Computed values

Zr2TaSe6 in R-3, two-dimensional crystal, 1L; rVV10; formation energy from the elements -0.99 eV per atom
BaGeP2 in I-42d; PBEsol; formation energy from the elements -0.60 eV per atom
Hf2Al in I4/mcm; OFR2 (remark: doubtful: it includes the strain energy of another functional's geometry); formation energy from the elements -0.28 eV per atom
Co3PdNi3 in I4mm; PBEsol; formation energy from the elements 0.04 eV per atom